Simulation summary

TaNbN (space group P3m1, #156), neutral C_{i}, 27-atom cell; GGA-PBEsol; mean density of states in a window of roughly ±0.4 eV centred on E_F 0.449 states/eV per atom
Ge4SSe3, P_{S} in a sheet, 1 in 4; HSE03; calculated largest energy gap near the Fermi level 0.923 eV; calculated gap between the highest occupied and lowest unoccupied levels 0.000 eV; largest on-site spin moment 0.077 μB
Ta5Nb (space group P2/m), (100) surface, 11.3 Å film; r²SCAN+D3(BJ)-ATM; electron work function 3.99 eV
In2ScN3 (space group Cmc21); GGA-PBE; bulk modulus B 128 GPa
marcasite-type RuSb2 (space group Pnnm), (010) surface, 16.7 Å film; rVV10; electron work function 4.81 eV
RbBF4 (space group Cmcm, #63); GGA-PBEsol; lattice parameter a 7.759 angstrom; unit cell dimension b 7.072 angstrom; unit-cell parameter c 7.946 angstrom
geversite (PtSb2), (001) surface, 9.8 Å film; DFT-LDA (remark: doubtful: it includes the strain energy of another functional's geometry); surface energy per unit area 0.92 J/m²
IrNiGe2 (space group Pmn2_1, #31), (100) surface, 7.2 Å film; GGA-PBEsol; electron work function 4.75 eV
In3Al2As5 (space group Imm2); GGA-PBEsol; bulk modulus B 62 GPa
Pb2Ge2SeS2Te3 (space group Cm, #8); GGA-PBEsol (remark: doubtful: it includes the strain energy of another functional's geometry); E_f -0.13 eV/atom
SnGeSiN4 (space group Cc), Nb substituting for Sn, 1 in 4; GGA-PBEsol; total spin moment m_s of the cell 0.925 μB
LaY2N3 (space group P-3m1, #164), C_{N} (next to 3 La and 3 Y), 1 in 12; SevenNet-l3i5 (machine-learned potential); ΔE_sub 3.44 eV
L10 NiFe (space group P4/mmm, #123), (110) surface, 7.1 Å film; GGA-PBE; surface energy per unit area 2.37 J/m²
Ga2O3 (space group R-3, #148), (11-20) surface, 10.2 Å film; HSE06@PBE; IP 9.06 eV
RuAsN (space group Pmn2_1, #31), (100) surface, 5.7 Å film; r²SCAN; IP 4.82 eV
Ga2AlPAs2 (space group I-4m2, #119), (100) surface, 4.0 Å film; revPBE+D3; E_vac − E_CBM 3.43 eV
A-type Sc2O3, (0001) surface, 11.1 Å film; GGA-PBEsol; calculated E_gap 3.87 eV [observed: bulk Sc2O3 (Ia-3): band gap 5.7 eV]
Co2ZrSi2 (space group I4/mmm), (100) surface, 7.4 Å film; GGA-PBE; mean density of states in a window of roughly ±0.2 eV centred on E_F 1.008 states/eV per atom
Pd2InSb (space group Pmn2_1, #31); PET-OMat-S (machine-learned potential); average volume per atom 20.0 A^3/atom
GeHfSiN4 (space group Pm, #6); GGA-PBEsol (remark: doubtful); E_f -0.85 eV/atom
K2WBr3Cl3 (space group Fmm2, #42); LAK (remark: doubtful); mean density of states in a window of roughly ±0.4 eV centred on E_F 0.722 states/eV per atom
Ge5SnN8 (space group Pm, #6), neutral Sn_{Ge} (site 2 of 5), 28-atom cell, from the pure elements; GGA-PBE; formation energy 1.40 eV
Ta2MoCo (space group Fm-3m, #225); GGA-PBE; lowest zone-center optical phonon frequency (negative if imaginary) 142.1 1/cm
β-SrSi2, (110) surface, 4.7 Å film; r²SCAN+D4 (remark: doubtful: it includes the strain energy of another functional's geometry); surface energy per unit area 0.74 J/m²